Computed values

1. Ba4Zr3TiO12 [P4/mmm]: G0W0@r2SCAN G0W0 Fermi surface complexity factor for electrons 1.8, G0W0 electron effective mass along the lightest direction 0.57 mₑ, assured n-type complexity factor calculated with G0W0 1.8, assured G0W0 electron DOS effective mass 1.26 mₑ
2. chalcopyrite silver aluminum diselenide [I-42d]: G0W0@r2SCAN G0W0 Fermi surface complexity factor for electrons 1, G0W0 electron effective mass along the lightest direction 0.16 mₑ, G₀W₀ conduction-band effective mass in the heavy-mass direction 0.17 mₑ, assured n-type complexity factor calculated with G0W0 1, assured G0W0 electron DOS effective mass 0.16 mₑ
3. Ag2SnTe2S [Cmc21]: G0W0@r2SCAN G0W0 Fermi surface complexity factor for electrons 1.1, G0W0 electron effective mass along the lightest direction 0.07 mₑ, G₀W₀ conduction-band effective mass in the heavy-mass direction 0.22 mₑ, assured n-type complexity factor calculated with G0W0 1.1, assured G0W0 electron DOS effective mass 0.12 mₑ
4. ordered ZnSn0.5Si0.5P2 [I-4]: G0W0@r2SCAN G0W0 Fermi surface complexity factor for electrons 0.9, G0W0 electron effective mass along the lightest direction 0.42 mₑ, G₀W₀ conduction-band effective mass in the heavy-mass direction 0.67 mₑ, assured n-type complexity factor calculated with G0W0 0.9, assured G0W0 electron DOS effective mass 0.53 mₑ
5. natisite-type Na2TiGeO5: G0W0@r2SCAN G0W0 Fermi surface complexity factor for electrons 1.6, G0W0 electron effective mass along the lightest direction 2.43 mₑ, G₀W₀ conduction-band effective mass in the heavy-mass direction 8.44 mₑ, assured n-type complexity factor calculated with G0W0 1.6, assured G0W0 electron DOS effective mass 3.71 mₑ
6. Ag6Si2O7 [P2/c]: G0W0@r2SCAN G0W0 Fermi surface complexity factor for electrons 1.1, G0W0 electron effective mass along the lightest direction 0.38 mₑ, G₀W₀ conduction-band effective mass in the heavy-mass direction 0.88 mₑ, assured n-type complexity factor calculated with G0W0 1.1, assured G0W0 electron DOS effective mass 0.54 mₑ
7. TiSnO4 [Cmmm]: G0W0@r2SCAN G0W0 Fermi surface complexity factor for electrons 0.9, G0W0 electron effective mass along the lightest direction 0.64 mₑ, G₀W₀ conduction-band effective mass in the heavy-mass direction 0.83 mₑ, assured n-type complexity factor calculated with G0W0 0.9, assured G0W0 electron DOS effective mass 0.72 mₑ
8. layered perovskite strontium pyroniobate [Cmc21]: G0W0@r2SCAN G0W0 Fermi surface complexity factor for electrons 1.2, G0W0 electron effective mass along the lightest direction 0.63 mₑ, G₀W₀ conduction-band effective mass in the heavy-mass direction 4.67 mₑ, assured n-type complexity factor calculated with G0W0 1.2, assured G0W0 electron DOS effective mass 1.48 mₑ
9. InSbSe [Pnma]: G0W0@r2SCAN G0W0 Fermi surface complexity factor for electrons 2, G0W0 electron effective mass along the lightest direction 0.14 mₑ, G₀W₀ conduction-band effective mass in the heavy-mass direction 0.27 mₑ, assured n-type complexity factor calculated with G0W0 2, assured G0W0 electron DOS effective mass 0.27 mₑ